- Y4GaSiN (Cmcm): r2SCAN meta-GGA avg. Bader vol. (Y) 16.9 Å³, avg. Bader vol. (Ga) 39.3 Å³, avg. Bader vol. (Si) 39.5 Å³, avg. Bader vol. (N) 14.9 Å³
- CrTi6O12 (P-1): r2SCAN+U avg. Bader vol. (Cr) 7.8 Å³, avg. Bader vol. (Ti) 7.5 Å³, avg. Bader vol. (O) 11.6 Å³
- CuGa5 (Cmmm): r2SCAN meta-GGA avg. Bader vol. (Cu) 13.3 Å³, avg. Bader vol. (Ga) 18.3 Å³
- Mg3SnTe4 (I-42m): r2SCAN+rVV10 avg. Bader vol. (Mg) 7.7 Å³, avg. Bader vol. (Sn) 33.5 Å³, avg. Bader vol. (Te) 58.0 Å³
- Ba2CaRhO6 (Fm-3m): r2SCAN meta-GGA avg. Bader vol. (Ba) 22.8 Å³, avg. Bader vol. (Ca) 10.6 Å³, avg. Bader vol. (Rh) 9.3 Å³, avg. Bader vol. (O) 13.3 Å³
- RbLi2BiI6 (R-3): r2SCAN+rVV10 avg. Bader vol. (Rb) 30.0 Å³, avg. Bader vol. (Li) 4.3 Å³, avg. Bader vol. (Bi) 24.1 Å³, avg. Bader vol. (I) 51.6 Å³
- GeVF5 (C2/c): r2SCAN+U avg. Bader vol. (Ge) 17.9 Å³, avg. Bader vol. (V) 7.9 Å³, avg. Bader vol. (F) 14.6 Å³
- Ta4W2Al3C3 (C2/c): r2SCAN meta-GGA avg. Bader vol. (Ta) 14.7 Å³, avg. Bader vol. (W) 18.2 Å³, avg. Bader vol. (Al) 13.7 Å³, avg. Bader vol. (C) 10.0 Å³
- CaGa3 (P63/mmc): r2SCAN meta-GGA avg. Bader vol. (Ca) 14.3 Å³, avg. Bader vol. (Ga) 22.7 Å³
- Cs8CmO6 (P-1): r2SCAN+rVV10 avg. Bader vol. (Cs) 36.3 Å³, mean atomic basin volume of curium from Bader analysis 16.7 Å³, avg. Bader vol. (O) 16.9 Å³
- BaSnSiS4 (P21/m): r2SCAN+rVV10 avg. Bader vol. (Ba) 26.9 Å³, avg. Bader vol. (Sn) 23.6 Å³, avg. Bader vol. (Si) 5.3 Å³, avg. Bader vol. (S) 29.8 Å³
- Ba2PtSn (P2_1/m): r2SCAN meta-GGA avg. Bader vol. (Ba) 31.6 Å³, avg. Bader vol. (Pt) 37.8 Å³, avg. Bader vol. (Sn) 40.9 Å³
- LaAg2GaSn (P4/nmm): r2SCAN meta-GGA avg. Bader vol. (La) 24.3 Å³, avg. Bader vol. (Ag) 22.5 Å³, avg. Bader vol. (Ga) 19.0 Å³, avg. Bader vol. (Sn) 26.1 Å³
- MgAl2(PO4)3 (Cc): r2SCAN meta-GGA avg. Bader vol. (Mg) 5.2 Å³, avg. Bader vol. (Al) 3.5 Å³, avg. Bader vol. (P) 2.7 Å³, avg. Bader vol. (O) 18.9 Å³
- Ti6TaIn (R-3m): r2SCAN meta-GGA avg. Bader vol. (Ti) 14.5 Å³, avg. Bader vol. (Ta) 29.4 Å³, avg. Bader vol. (In) 28.8 Å³
- C22H32N2O11 (P1): r2SCAN+rVV10 avg. Bader vol. (C) 9.4 Å³, avg. Bader vol. (H) 4.9 Å³, avg. Bader vol. (O) 16.6 Å³, avg. Bader vol. (N) 11.9 Å³
- KCaBO3 (P6_3/mmc): r2SCAN meta-GGA avg. Bader vol. (K) 17.9 Å³, avg. Bader vol. (Ca) 11.8 Å³, avg. Bader vol. (B) 1.6 Å³, avg. Bader vol. (O) 16.5 Å³
- CaGaBi2 (P4/mmm): r2SCAN+rVV10 avg. Bader vol. (Ca) 14.8 Å³, avg. Bader vol. (Ga) 24.7 Å³, avg. Bader vol. (Bi) 34.8 Å³
- C6H6CdINO3 (P-1): r2SCAN+rVV10 avg. Bader vol. (N) 13.8 Å³, avg. Bader vol. (H) 4.9 Å³, avg. Bader vol. (Cd) 16.8 Å³, avg. Bader vol. (C) 9.6 Å³, avg. Bader vol. (O) 18.0 Å³, avg. Bader vol. (I) 48.5 Å³
- NbCoSn (F-43m): r2SCAN meta-GGA avg. Bader vol. (Nb) 15.5 Å³, avg. Bader vol. (Co) 15.5 Å³, avg. Bader vol. (Sn) 21.1 Å³
- MnFe2Pd6 (C2/m): r2SCAN meta-GGA avg. Bader vol. (Mn) 10.9 Å³, avg. Bader vol. (Fe) 11.0 Å³, avg. Bader vol. (Pd) 16.3 Å³
- Eu3GdV4O16 (C222): r2SCAN meta-GGA avg. Bader vol. (Eu) 14.5 Å³, avg. Bader vol. (Gd) 14.0 Å³, avg. Bader vol. (V) 7.5 Å³, avg. Bader vol. (O) 15.4 Å³
- MgGa2Al6 (C2/m): r2SCAN meta-GGA avg. Bader vol. (Mg) 5.9 Å³, avg. Bader vol. (Ga) 21.8 Å³, avg. Bader vol. (Al) 16.8 Å³
- La2ZnAl (Pmm2): r2SCAN meta-GGA avg. Bader vol. (La) 25.2 Å³, avg. Bader vol. (Zn) 25.9 Å³, avg. Bader vol. (Al) 28.2 Å³
- YCu2Zn2 (I4/mmm): r2SCAN meta-GGA avg. Bader vol. (Y) 15.8 Å³, avg. Bader vol. (Cu) 17.6 Å³, avg. Bader vol. (Zn) 16.0 Å³
- La2PdPt4Zn3 (P-4m2): r2SCAN meta-GGA avg. Bader vol. (La) 20.8 Å³, avg. Bader vol. (Pd) 19.2 Å³, avg. Bader vol. (Pt) 22.9 Å³, avg. Bader vol. (Zn) 13.1 Å³
- Y3AgZn8 (R3m): r2SCAN meta-GGA avg. Bader vol. (Y) 16.4 Å³, avg. Bader vol. (Ag) 22.0 Å³, avg. Bader vol. (Zn) 18.1 Å³
- C40 VSi2 (P6_222): r2SCAN meta-GGA avg. Bader vol. (V) 9.6 Å³, avg. Bader vol. (Si) 13.9 Å³
- BaGdCl5 (C2/c): r2SCAN+rVV10 avg. Bader vol. (Ba) 25.9 Å³, avg. Bader vol. (Gd) 15.8 Å³, avg. Bader vol. (Cl) 27.5 Å³
- Na2Pd3Si (R-3m): r2SCAN meta-GGA avg. Bader vol. (Na) 8.4 Å³, avg. Bader vol. (Pd) 22.6 Å³, avg. Bader vol. (Si) 16.0 Å³
- Zr4Ni3Al16 (P4/mmm): r2SCAN meta-GGA avg. Bader vol. (Zr) 16.2 Å³, avg. Bader vol. (Ni) 26.8 Å³, avg. Bader vol. (Al) 14.2 Å³
- Na2GeBr4 (Pbam): r2SCAN+rVV10 avg. Bader vol. (Na) 10.0 Å³, avg. Bader vol. (Ge) 17.6 Å³, avg. Bader vol. (Br) 38.3 Å³